First-principles data

An O–H defect pair (O(N)–H(i)) in h-BN (at the experimental lattice constants, +1 charge state, spin-1/2, near-Cs symmetry) was studied in DD-PBE0 on HSE06 geometries, where its net spin on all the B atoms equals 0.10 electrons, its net spin on all the H atoms equals 0.35 electrons, its net spin on all the N atoms equals 0.51 electrons and its net spin on all the O atoms equals 0.04 electrons.